Simulation summary

Fe7Pt (P4/mmm) by PBEsol+DMFT => maximum dynamically screened moment of a d shell in the paramagnetic state 2.072 Bohr magnetons, largest instantaneous d-shell magnetic moment 2.516 Bohr magnetons
Hf<sub>2</sub>NbFe<sub>4</sub>Ge<sub>4</sub> (Immm) by PBEsol+DMFT => maximum dynamically screened moment of a d shell in the paramagnetic state 0.598 Bohr magnetons, largest instantaneous d-shell magnetic moment 1.820 Bohr magnetons, quasiparticle mass enhancement 1.627
Rh<sub>4</sub>Ni<sub>2</sub>Pd<sub>3</sub> (Immm) by PBEsol+DMFT => maximum dynamically screened moment of a d shell in the paramagnetic state 0.393 Bohr magnetons, largest instantaneous d-shell magnetic moment 1.302 Bohr magnetons, quasiparticle mass enhancement 1.579
Ba2Mn3Sb2O2 (I4/mmm) by PBEsol+DMFT => maximum dynamically screened moment of a d shell in the paramagnetic state 4.599 Bohr magnetons, largest instantaneous d-shell magnetic moment 4.639 Bohr magnetons
VAu<sub>6</sub>Li (P4/mmm), in the unit cell of VAu<sub>6</sub>Cu by PBEsol+DMFT => maximum dynamically screened moment of a d shell in the paramagnetic state 3.271 Bohr magnetons, largest instantaneous d-shell magnetic moment 3.440 Bohr magnetons
NiRh3Co4 (P4mm), -2.25% uniaxial strain along [110] by PBEsol+DMFT => maximum dynamically screened moment of a d shell in the paramagnetic state 0.871 Bohr magnetons, largest instantaneous d-shell magnetic moment 1.671 Bohr magnetons, quasiparticle mass enhancement 2.093
TaFeNi<sub>2</sub> (P4/mmm) by PBEsol+DMFT => maximum dynamically screened moment of a d shell in the paramagnetic state 0.587 Bohr magnetons, largest instantaneous d-shell magnetic moment 1.789 Bohr magnetons, quasiparticle mass enhancement 1.617
Rb<sub>2</sub>NbBr<sub>6</sub> (Fm-3m) by PBEsol+DMFT => maximum dynamically screened moment of a d shell in the paramagnetic state 0.931 Bohr magnetons, largest instantaneous d-shell magnetic moment 1.669 Bohr magnetons
Co<sub>5</sub>Si<sub>3</sub> (Cmmm), in the unit cell of Co<sub>5</sub>Ge<sub>3</sub> by PBEsol+DMFT => maximum dynamically screened moment of a d shell in the paramagnetic state 0.378 Bohr magnetons, largest instantaneous d-shell magnetic moment 1.441 Bohr magnetons, quasiparticle mass enhancement 1.586
CaFeSi<sub>2</sub> (Cmcm), at a pressure of 5 GPa by PBEsol+DMFT => maximum dynamically screened moment of a d shell in the paramagnetic state 0.469 Bohr magnetons, largest instantaneous d-shell magnetic moment 1.686 Bohr magnetons, quasiparticle mass enhancement 1.456
Ba2MnTeO6 (P4/mmm), P4/mmm order with 33% unlike pairs by PBEsol+DMFT => maximum dynamically screened moment of a d shell in the paramagnetic state 4.171 Bohr magnetons, largest instantaneous d-shell magnetic moment 4.271 Bohr magnetons
MnPd<sub>2</sub>Ni<sub>6</sub> (C2/m) by PBEsol+DMFT => maximum dynamically screened moment of a d shell in the paramagnetic state 3.717 Bohr magnetons, largest instantaneous d-shell magnetic moment 3.846 Bohr magnetons